DD-PBE0 on HSE06 geometries run on wurtzite GaN (P63mc), O on N's site next to interstitial F, charge +1, spin 1/2, about C1 symmetry, nucleus: Ga with 4 N at 1.94 to 1.95 Å, 1.95 Å from the atom with the most spin (remark: this charge is never the stable one; the isotropic part lacks core polarization) finished: ⁶⁹Ga isotropic hyperfine coupling = -72.5 MHz, ⁶⁹Ga anisotropic hyperfine parameter b (A∥ = a + 2b) = -1.69 MHz
DD-PBE0 on HSE06 geometries run on β-Ga2O3 (C2/m), N on O's site, charge +2, spin 1/2, on the O site with 3 Ga at a mean 1.91 Å, about C1 symmetry, nucleus: Ga with 4 O at 1.79 to 1.96 Å, 2.8 Å from the atom with the most spin (remark: the isotropic part lacks core polarization) finished: ⁶⁹Ga isotropic hyperfine coupling = -14.0 MHz, ⁶⁹Ga anisotropic hyperfine parameter b (A∥ = a + 2b) = 1.00 MHz
HSE06 run on monoclinic IGZO (InGaZnO4) (P2/m, no. 10), Si-on-Ga substitution complexed with a N-on-O substitution (Si_Ga–N_O), Ga and Zn ordered in rows, charge +1, spin 1/2, on the O site with 2 Ga and 2 Zn at a mean 2.03 Å, about C1 symmetry, nucleus: Ga with 4 O at 1.86 to 2.15 Å and 1 N at 1.99 Å, 1.99 Å from the atom with the most spin (remark: the isotropic part lacks core polarization) finished: ⁶⁹Ga isotropic hyperfine coupling = -101 MHz, ⁶⁹Ga anisotropic hyperfine parameter b (A∥ = a + 2b) = -1.58 MHz